Au8Fe (I4/mmm) by OFR2 → density of states within about 0.2 eV of the Fermi energy 0.533 states/eV per atom, near-EF spin polarization -49.71 %, maximum spin magnetic moment on a single atom 3.104 μB
Fe3B2 (P4/mbm), at 6 GPa by r²SCAN → density of states within about 0.2 eV of the Fermi energy 0.427 states/eV per atom, near-EF spin polarization -23.46 %, maximum spin magnetic moment on a single atom 2.508 μB
InTe2 (P-3m1) by MS-B86bl → density of states within about 0.2 eV of the Fermi energy 0.529 states/eV per atom, average Fermi velocity 8.162 10⁵ m/s
SnGe2SeTe2 (P-3m1) by LDA → density of states within about 0.2 eV of the Fermi energy 0.021 states/eV per atom
Al4Ga3Ba2Ge (P-4m2) by HSE03 → density of states within about 0.2 eV of the Fermi energy 0.185 states/eV per atom
InZr2N (P6_3/mmc), +0.8% biaxial strain in the (0001) plane by HISS → density of states within about 0.2 eV of the Fermi energy 0.338 states/eV per atom, energy relative to the unstrained structure 1.887 meV atom⁻¹, average in-plane stress (tensile positive) 2.341 GPa
SnHgSeTe (Amm2) by r²SCAN+rVV10 → density of states within about 0.2 eV of the Fermi energy 0.344 states/eV per atom, average Fermi velocity 10.38 10⁵ m/s
Hf2NbMo3 (R-3m) by MVS → density of states within about 0.2 eV of the Fermi energy 0.521 states/eV per atom
TiSn2Se6 (P-31m) by LDA → density of states within about 0.2 eV of the Fermi energy 0.443 states/eV per atom
Pd2Co3V (C2/m) by GGA-PBEsol (remark: doubtful) → density of states within about 0.2 eV of the Fermi energy 1.129 states/eV per atom, near-EF spin polarization -53.92 %, maximum spin magnetic moment on a single atom 1.296 μB
GaSe (gallium monoselenide) (Fm-3m) by rev-vdW-DF2 → density of states within about 0.2 eV of the Fermi energy 0.438 states/eV per atom, average Fermi velocity 9.337 10⁵ m/s
In3NiAg4 (P2/m), +1% biaxial strain in the (100) plane by r²SCAN → density of states within about 0.2 eV of the Fermi energy 0.320 states/eV per atom